[PBEsol+D3(BJ)] SnPbSe2, sheet (remark: doubtful): ionisation energy = 5.5 eV
[HSE06@PBE] Al2SeS, sheet (remark: doubtful): ionisation energy = 6.4 eV
[TASK] GeSb2Se4, sheet (remark: doubtful): ionisation energy = 4.7 eV
[GGA-PBEsol] GdI3 (gadolinium triiodide), sheet: ionisation energy = 5.8 eV
[GGA-PBEsol] Mo2S2SeTe, sheet, +0.8% biaxial strain in its plane (remark: doubtful): ionisation energy = 5.7 eV
[r²SCAN] WMoS3Te, sheet, +0.8% biaxial strain in its plane (remark: doubtful): ionisation energy = 6.0 eV
[r²SCAN] SnGeS2Se2, sheet: ionisation energy = 6.4 eV
[GGA-PBEsol] WMo2S6, sheet, +4.5% biaxial strain in its plane: ionisation energy = 5.7 eV
[GGA-PBEsol] WMoS3Se, sheet, +2% uniaxial strain in its plane, at right angles to a shortest lattice vector (remark: doubtful): ionisation energy = 5.9 eV
[HSE06@PBE] SnSSe, sheet (remark: doubtful): ionisation energy = 6.9 eV
[GGA-PBEsol] As2Sb2STe5, sheet: ionisation energy = 4.6 eV
[r²SCAN] ZrNI, sheet, on the lattice of UNI: ionisation energy = 6.5 eV
[r2SCAN+D3(BJ)] C3NH5I, sheet, on the lattice of C3NH5Br: ionisation energy = 6.7 eV
[LDA] AuF (gold monofluoride), sheet, on the lattice of TlF: ionisation energy = 7.7 eV
[HSE06@PBE] As4S3Te3, sheet, -3% biaxial strain in its plane (remark: doubtful): ionisation energy = 5.9 eV
[HSE06@PBE] SnS2 (stannic sulfide), sheet, +3% biaxial strain in its plane: ionisation energy = 7.6 eV
[TPSS] Sb2S3 (diantimony trisulfide), sheet: ionisation energy = 5.5 eV
[LAK] ScSbSe3, sheet, -0.8% biaxial strain in its plane (remark: doubtful): ionisation energy = 6.7 eV
[GGA-PBEsol] Sn2GeSe6, sheet, +0.5% biaxial strain in its plane: ionisation energy = 5.8 eV
[LDA] ZnI2 (zinc(II) iodide), sheet: ionisation energy = 6.1 eV
[rev-vdW-DF2] Bi2Sb2STe5, sheet: ionisation energy = 5.2 eV
[WC] As5P, sheet (remark: doubtful): ionisation energy = 4.1 eV
[TASK] SnInScTe4, sheet (remark: doubtful): ionisation energy = 4.7 eV
[AM05] SnInBiTe4, sheet, +3% uniaxial strain along a shortest lattice vector, other dimensions held (remark: doubtful): ionisation energy = 5.1 eV
[GGA-PBEsol] CdBr2 (cadmium dibromide), sheet, +2% uniaxial strain in its plane, at right angles to a shortest lattice vector, other dimensions held: ionisation energy = 7.2 eV
[GGA-PBEsol] CoCrS2Br2, sheet: ionisation energy = 5.6 eV
[GGA-PBEsol] ScSb3Se4Te2, sheet (remark: doubtful): ionisation energy = 5.6 eV
[LDA] CrPS4 (chromium phosphorus tetrasulfide), sheet: ionisation energy = 5.6 eV
[LDA] Al2Si2P3Br3, sheet (remark: doubtful): ionisation energy = 6.3 eV
[HSE] GeBiSbTe4, sheet, +3.6% biaxial strain in its plane (remark: doubtful): ionisation energy = 5.7 eV
[TASK] Ge2Bi2Te5, sheet: ionisation energy = 5.0 eV
[r²SCAN] WMoO6, sheet, -1% biaxial strain in its plane (remark: doubtful): ionisation energy = 9.1 eV